{"compound": "Y2Pt4Ge3Si", "space_group": "P-4m2", "method": "N12", "density of states within about 0.4 eV of the Fermi energy [states/eV per atom]": 0.486}
{"compound": "Mo₄MnB₂Si", "space_group": "#69", "system": "neutral native boron interstitial, 32-atom host supercell", "method": "PBEsol", "remark": "not the ground state", "maximum change in position of a host atom [Å]": 0.354}
{"compound": "Te₂As₂Se", "system": "atomically thin sheet", "method": "WC", "ionization potential [eV]": 4.83}
{"compound": "Sb6S4Te5", "space_group": "Cm", "system": "sheet, 1 layer", "method": "rVV10", "remark": "doubtful", "ionization potential [eV]": 5.35}
{"compound": "ZrSnS₄", "space_group": "#26", "system": "atomically thin sheet, 2-layer slab", "method": "HSE06+D3", "calculated bandgap [eV]": 1.19}
{"compound": "Hf₃Zr₅N₈", "space_group": "#166", "system": "bismuth on the zirconium site (site 3 of 3), 1 out of 10", "method": "HSE06", "substitution energy E_sub [eV]": 7.91}
{"compound": "Sr₄PSbI₂", "space_group": "#10", "method": "r2SCAN+D3(BJ)-ATM", "calculated widest DOS gap near the Fermi level EF [eV]": 1.365, "calculated ε(lowest unoccupied) − ε(highest occupied) [eV]": 1.365}
{"compound": "CaLa₂ZrO₆", "space_group": "#14", "method": "HSE06", "enthalpy of formation [eV atom⁻¹]": -3.49}
{"compound": "V₄Cr₅ (110) surface", "space_group": "#139", "system": "18.3 Å slab", "method": "HISS", "remark": "doubtful: it includes the strain energy of another functional's geometry", "specific surface energy [J/m2]": 3.33}
{"compound": "Fe₂CoGe", "space_group": "#216", "system": "nickel on the cobalt site, 1 out of 8", "method": "PBEsol+DMFT", "highest long-lived on-site d-electron moment in the paramagnetic (PM) phase [μB]": 2.487, "largest equal-time local magnetic moment of any d shell [μB]": 2.704}
{"compound": "In₅AlN₅As", "space_group": "#156", "system": "silicon on the aluminum site, 1 out of 4", "method": "r2SCAN", "lattice constant a [Å]": 3.648, "c-axis length [Å]": 17.63, "average distance from the dopant site to its 4 nearest neighbors [Å]": 1.764, "change in cell volume per atom [%]": 3.344}
{"compound": "BeAg₂SnS₄ (100) surface", "space_group": "#82", "system": "11.3 Å slab", "method": "PBEsol", "ionization potential [eV]": 5.35}
{"compound": "FeAl₂", "space_group": "#227", "system": "silicon on the aluminum site (14-fold site), 1 out of 16", "method": "PBEsol", "remark": "doubtful", "maximum site-projected spin moment [μB]": 0.554}
{"compound": "Sb₆Se₂Te₇", "space_group": "#1", "system": "tin on the antimony site (site 6 of 6), 1 out of 12", "method": "MACE-MPA-0 (machine-learned potential)", "remark": "doubtful: it includes the strain energy of another functional's geometry", "substitution energy E_sub [eV]": -0.32}
{"compound": "NbAu2", "space_group": "P6/mmm", "system": "Pd substituting for Nb, 1 in 9", "method": "r2SCAN", "lattice constant a [Å]": 4.667, "c-axis length [Å]": 2.739, "average distance from the dopant site to its 14 nearest neighbors [Å]": 2.986, "change in cell volume per atom [%]": 0.091}
{"compound": "Zr₅P₂S₄", "space_group": "#166", "method": "LDA", "density of states within about 0.4 eV of the Fermi energy [states/eV per atom]": 0.363}
{"compound": "Mn₃Rh₂Pt (10-10) surface", "space_group": "#164", "system": "11.1 Å slab", "method": "vdW-DF2", "remark": "doubtful: it includes the strain energy of another functional's geometry", "specific surface energy [J/m2]": 1.74}
{"compound": "InGaAl₂N₄", "space_group": "#38", "system": "neutral indium monovacancy, 32-atom host supercell", "method": "HSE06", "remark": "doubtful", "calculated widest DOS gap near the Fermi level EF [eV]": 0.805}
{"compound": "KNdS₂", "space_group": "#166", "method": "HISS", "maximum site-projected spin moment [μB]": 2.973}
{"compound": "Ca₄H₆BrCl", "space_group": "#12", "method": "GLLB-SC", "remark": "doubtful", "electron effective mass m* [m_0]": 0.74}
{"compound": "Y₈Zn₂In (010) surface", "space_group": "#12", "system": "7.7 Å slab", "method": "r2SCAN", "density of states within about 0.2 eV of the Fermi energy [states/eV per atom]": 1.271}
{"compound": "ScMnGe (001) surface", "space_group": "#139", "system": "13.4 Å slab", "method": "mBEEF", "remark": "doubtful: it includes the strain energy of another functional's geometry", "specific surface energy [J/m2]": 0.90}
{"compound": "Ga6AlAsSb6", "space_group": "R3m", "method": "HSE06", "density of states within about 0.4 eV of the Fermi energy [states/eV per atom]": 0.029}
{"compound": "In₃AlP₂Sb₂", "space_group": "#42", "method": "r2SCAN", "lattice constant a [Å]": 8.609, "length of lattice vector b [Å]": 8.688, "c-axis length [Å]": 12.27}